DFT results

Q: What does harmonic transition-state theory on rev-vdW-DF2 give for the elementary step HCOOH* → HCOO* + H* on N(CH3)2-covered Mo(110) with 4.5 preadsorbed N(CH3)2 per nm² (1.12 nm² cell) (remark: this method missed its lab check on clean surfaces' barriers; the barrier may be too high, as the path starts above the reactants' lowest state; the layer rearranges into a higher form than its reference, and a lower one may exist; any barrier to entering the layer is left out)?
A: The log₁₀ of the reaction probability per gas-surface collision at 300 °C, without blocking by the layer is 0.0.